Q: What does PBEsol give for Ti2CSb (space group P6_3/mmc, hexagonal)?
A: The magnetization M is 0.00 μ_B/atom.

Task: estimate the PBEsol, harmonic result for Li3SmSb2 (space group P-3m1, trigonal).
Answer: PBEsol ⟨F⟩ of Sb 92 N/m

Task: estimate the Boltzmann equation in r2SCAN result for Mg3TiN3F (space group R3m, rhombohedral) (temperature: 300).
Answer: average lattice thermal conductivity at 300 K (r2SCAN) 9.77 W m⁻¹ K⁻¹

Q: What does a learned potential, on a structure that the potential relaxed and DFT didn't give for Sc2Tc3Co (space group P6_3/mmc, hexagonal)?
A: The volume of the MLFF-optimized structure without DFT optimization is 15.91 Å³ per atom, the MLIP formation energy (MLIP-relaxed structure, no DFT relaxation) is -0.275 eV per atom and the MLIP energy above competing phases (MLIP-relaxed structure, no DFT relaxation) is 15 meV per atom.

Q: What does r2SCAN+rVV10 give for Sr2NbO4 (space group Pbam, orthorhombic)?
A: The crystallographic density D_x is 5.44 g/cc, the E_hull (compound itself excluded from the hull) is 88 meV per atom and the cohesive energy E_c is 6.19 eV per atom.

Q: What does PBE give for K2Au (space group Fm-3m, cubic)?
A: The volume per atom is 43.9 Å³ per atom.

Q: What does an optimally tuned hybrid with spin-orbit coupling give for CsLi(NH2)2 (space group P6_222, hexagonal)?
A: The computed bandgap energy is 5.36 eV.

Q: What does a sum over the Fermi surface (r2SCAN on LDA's structure, without spin-orbit coupling) give for Cs2K4Au3S2 (space group Immm)?
A: The degree of current spin polarization (negative when minority-spin dominated) is 0.0 %.

Q: What does rev-vdW-DF2 give for AuBrCl2 (space group C2221)?
A: The crystallographic density D_x is 5.21 g/cc.

Task: estimate the r2SCAN result for K9Se (space group P-3m1).
Answer: volume per atom 68.6 Å³ per atom

Task: estimate the PBEsol with the coupling to phonons result for MgNiAs (space group F-43m).
Answer: Sommerfeld constant γ 5.41 mJ/(mol K²)

In the lab, CaI2 (P-3m1) shows a density of 3.956 g/cm³.
Q: What does rev-vdW-DF2 give for calcium iodide (space group P-3m1, trigonal)?
A: The crystallographic density D_x is 4.08 g/cc and the E_hull (compound itself excluded from the hull) is -652 meV per atom.